First-principles data

- SiC (P3m1), under +2.25% shear between [112̄0] and [0001]: SCAN0 onset of strong absorption (10 per μm) 6.559 eV, reflectance at 589 nm 17.26 %, refractive index at 589 nm 2.421, extinction coefficient at 589 nm 0.000, refractive index at 193 nm 3.229, extinction coefficient at 193 nm 0.121 [measured: unstrained SiC (phase not stated): refractive index = 2.57 (at 2000 nm, 298 K)]
- ordered In₀.₅Ga₀.₅Cl₃ (C2): LDA onset of strong absorption (10 per μm) 4.114 eV, reflectance at 589 nm 13.02 %, refractive index at 589 nm 2.129, extinction coefficient at 589 nm 0.000, refractive index at 193 nm 2.507, extinction coefficient at 193 nm 0.468
- Be₄CdTe₅ (I4̄m2): HSE06 onset of strong absorption (10 per μm) 3.455 eV, reflectance at 589 nm 22.31 %, refractive index at 589 nm 2.790, extinction coefficient at 589 nm 0.000, refractive index at 193 nm 2.125, extinction coefficient at 193 nm 3.002
- ε-Bi₂O₃: r2SCAN onset of strong absorption (10 per μm) 3.559 eV, reflectance at 589 nm 17.63 %, refractive index at 589 nm 2.447, extinction coefficient at 589 nm 0.000, refractive index at 193 nm 2.149, extinction coefficient at 193 nm 1.498 [measured: Bi2O3 (α (bismite), P21/c): refractive index = 2.42 (at 589 nm)]